Computed values

| Formula | Case | Theory | Remark | Result |
|---|---|---|---|---|
| monolayer SnS2 on a polar monolayer of α-In2Se3-type Al2Se3 | 1×1 on 1×1 cells, the polar layer strained to fit, the polar layer's dipole towards SnS2, which lies on its fourfold side | rev-vdW-DF2 | not checked against measurements; rough, as the gap is nearly or fully closed; sensitive to the choice of valence shells | binding energy between the layers 18.46 meV Å⁻²; spacing of the atomic planes bounding the van der Waals gap 3.100 Å |
| ZrSSe (S-Zr-Se from the bottom) on PtSe₂ bilayer sliding from AbC AbC to AbC BcA stacking | sites lettered from the bottom, anions in capitals, strained to a common lattice | rev-vdW-DF2 | not checked against measurements; sensitive to the choice of valence shells | E_b in AbC AbC stacking 20.23 meV Å⁻²; barrier to interlayer sliding from the AbC AbC stacking order 32.82 meV per unit cell; sliding barrier per area out of AbC AbC stacking 2.749 meV Å⁻²; sliding energy barrier from AbC BcA stacking 7.16 meV per unit cell; peak sliding shear stress from the AbC AbC stacking configuration 556 MPa |
| BN monolayer on a polar CuBiP₂Se₆ monolayer | √7×√7 on 1×1 cells, rotated by 19°, the polar layer strained to fit, the polar layer's dipole towards BN, which lies on its side with the Cu | optB86b-vdW | not checked against measurements; sensitive to the choice of valence shells | binding energy between the layers 19.30 meV Å⁻²; spacing of the atomic planes bounding the van der Waals gap 3.410 Å |
| a 5-layer stack of WS2 in AbA CaC BcB AbA BaB stacking | sites lettered from the bottom, anions in capitals | optB86b-vdW | not checked against measurements; this method probably binds layers somewhat too strongly | interlayer binding energy per unit area per interface 25.18 meV Å⁻² |
| MoSe₂/MoSe₂/WSe₂ trilayer (bottom to top) with AbA CaC AcA stacking | sites lettered from the bottom, anions in capitals, strained to a common lattice | optB86b-vdW | not checked against measurements; sensitive to the choice of valence shells | interlayer binding energy per unit area per interface 25.17 meV Å⁻² |
| MoS₂-MoS₂-WS₂ van der Waals stack with stacking sequence AbA-BaB-AbA from the bottom up | sites lettered from the bottom, anions in capitals, strained to a common lattice | optB86b-vdW | not checked against measurements; this method probably binds layers somewhat too strongly | interlayer binding energy per unit area per interface 25.32 meV Å⁻² |
| a bilayer of SnSSe (S-Sn-Se from the bottom) on GaSe sliding from AbbA BcA to AbbA CaB stacking | sites lettered from the bottom, anions in capitals, strained to a common lattice | rev-vdW-DF2 | not checked against measurements; sensitive to the choice of valence shells | interlayer binding energy (in AbbA BcA stacking) 16.72 meV/Å²; interlayer sliding barrier from the AbbA BcA stacking 22.05 meV per unit cell; sliding barrier per area (out of AbbA BcA stacking) 1.791 meV/Å²; sliding barrier out of AbbA CaB stacking 12.72 meV per unit cell; peak interlayer shear stress (out of AbbA BcA stacking) 373 MPa |
| a 5-layer stack of MoS2 in AbA BcB CbC BaB AcA stacking | sites lettered from the bottom, anions in capitals | optB86b-vdW | not checked against measurements; this method probably binds layers somewhat too strongly | interlayer binding energy per unit area per interface 25.26 meV Å⁻² |